Calculated properties

r²SCAN gives Re4CoOs3 (space group Amm2) an incompressibility of 384 GPa.

GGA-PBE predicts that Sr3Si2O7 (space group I4/mmm) has an incompressibility of 146 GPa.

r²SCAN predicts that VMoN2 (space group P63/mmc) has an incompressibility of 294 GPa.

r²SCAN gives LiV3O2N2 (space group P63/mmc) an incompressibility of 245 GPa.

r²SCAN predicts that CmF3 (space group P63/mmc) has an incompressibility of 136 GPa.

r²SCAN gives Re2OsC (space group P-6m2) an incompressibility of 423 GPa.

r²SCAN predicts that La2HgBi4 (space group I-4m2) (no spin) has an incompressibility of 52 GPa.

GGA-PBE predicts that NiB (space group P63/mmc) has an incompressibility of 237 GPa.

r²SCAN gives Mg2Ti2NbN5 (space group I41/a) an incompressibility of 244 GPa.

r²SCAN gives SrAuBi (space group P63mc) an incompressibility of 44 GPa.

r2SCAN+rVV10 gives Rh2O3(II)-type In2O3 an incompressibility of 188 GPa. Experiment gives In2O3 (cubic, Ia-3) a bulk modulus of 178.9 GPa.

r²SCAN predicts that CrRh2Te4 (space group C2/m) has an incompressibility of 64 GPa.

r2SCAN+rVV10 predicts that CsBeVS4 (space group I-4) has an incompressibility of 21 GPa.

r2SCAN+rVV10 predicts that CsAuC2 (space group P4/mmm) has an incompressibility of 35 GPa.

GGA-PBE gives rhombohedral Ni3Se2 an incompressibility of 105 GPa.

GGA-PBE gives TbNiPtGe (space group Pna21) an incompressibility of 127 GPa.

r²SCAN predicts that NbRhAs (space group Pnma) has an incompressibility of 216 GPa.

r²SCAN predicts that PbMnF6 (space group R-3m) has an incompressibility of 71 GPa.

GGA-PBE gives high-temperature clinoenstatite (MgSiO3) (space group C2/c) an incompressibility of 91 GPa. Experiment gives it a bulk modulus of 104 GPa (clinoenstatite HP-C2/c, high-pressure phase).

r²SCAN gives BeO (space group Pnnm) an incompressibility of 220 GPa. In the lab, BeO (wurtzite, P63mc) shows a bulk modulus of 224 GPa.

r²SCAN gives Ti2MoSi6 (space group C222) an incompressibility of 172 GPa.

GGA-PBE gives PrCrGe3 (space group P63/mmc) an incompressibility of 93 GPa.

r²SCAN predicts that Ti4NiAg (space group P4/mmm) has an incompressibility of 134 GPa.

r2SCAN+rVV10 gives MgGeO2(OH)2 (space group Fdd2) an incompressibility of 169 GPa.